The (001) surface of Sc2ZnN (Cmcm) (8.8 Å film) was studied in optB88-vdW, where its work function Φ equals 2.97 eV. Within PBEsol, a (11-20)-oriented surface of ordered Ba0.5Ca0.5Ni2Ge (No. 187) (8.1 Å film) is found to have a work function Φ of 3.44 eV. Within PBEsol, a neutral missing Ta atom (VTa) (next to 14 Ta) in a sheet of Ta5Se2 (28-atom cell) is found to have a work function Φ of 3.87 eV. Within r2SCAN, a (100)-oriented surface of Ir2Nb2Mg (No. 127) (15.3 Å film) is found to have a work function Φ of 4.17 eV. Within HSE06, a thin (001)-oriented layer of Mo2V6Nb (about 9 Å thick (on the ordered crystal's own axes)) is found to have a work function Φ of 3.67 eV. A (110)-oriented surface of NiTi2 (No. 139) (12.6 Å film) was studied in r2SCAN+rVV10, where its work function Φ equals 4.05 eV. A (001) film of MoIrAl (about 11 Å thick ({10-10} on the underlying hexagonal axes)) was studied in PBEsol, where its work function Φ equals 5.04 eV. A (101)-oriented surface of Mo4W5Nb (No. 123) (12.4 Å film) was studied in r2SCAN+SOC, where its work function Φ equals 3.92 eV. Within TASK, the (110) surface of rock-salt GaTe (Fm-3m) (4.1 Å film) is found to have a work function Φ of 4.77 eV. Within SG4, a (110)-oriented surface of AuTaHf2 (No. 123) (7.1 Å film) is found to have a work function Φ of 4.11 eV. Within SCAN+rVV10, the (110) surface of TaFe (Pm-3m) (10.7 Å film) (remark: doubtful) is found to have a work function Φ of 4.58 eV. The (100) surface of Nb8Co (I4/mmm) (19.2 Å film) was studied in HISS (remark: doubtful: the cells may be in different spin or electronic states, so their differences needn't come from the stated change), where its work function Φ equals 3.63 eV. A (10-10)-oriented surface of AuPt2Sr6 (No. 162) (12.9 Å film) was studied in r2SCAN+rVV10, where its work function Φ equals 2.75 eV. A (11-20)-oriented surface of Pt6Ba2GeAs (No. 166) (13.4 Å film) was studied in PBEsol, where its work function Φ equals 4.33 eV. A (110)-oriented surface of RuY2Ca (No. 123) (12.0 Å film) was studied in r2SCAN+rVV10, where its work function Φ equals 3.19 eV. A (100)-oriented surface of NbTa2 (No. 139) (11.5 Å film) was studied in vdW-DF-cx, where its work function Φ equals 3.20 eV.